{"compound": "NiNb2S5", "space_group": "Cmcm", "system": "sheet, 1 layer", "method": "GGA-PBE", "WF [eV]": 5.54}
{"compound": "Pt2Si3(0001) surface", "space_group": "P6_3/mmc, No. 194", "system": "18.1 Å slab", "method": "GGA-PBE", "WF [eV]": 4.33}
{"compound": "ZrHf5N6(10-10) surface", "space_group": "P-62m, No. 189", "system": "14.2 Å slab", "method": "r²SCAN", "WF [eV]": 4.15}
{"compound": "Al2CuNi(110) surface", "space_group": "P4/mmm, No. 123", "system": "4.1 Å slab", "method": "GGA-PBEsol", "WF [eV]": 4.77}